Computed values

Calculations on the gas-phase reaction TaCl4(Me-amd) → TaCl4 + Me-amd (Me-amd: N,N'-dimethylacetamidinato) with a collision-limit estimate on CCSD(T)//PBE0-D3(BJ) (remark: not checked against measurements; the program warned about an electronic state) yield an upper bound on log10(k∞/s⁻¹) at 200 °C of -23.5, an upper bound on log10(k∞/s⁻¹) at 300 °C of -15.9 and an upper bound on log10(k∞/s⁻¹) at 400 °C of -10.6.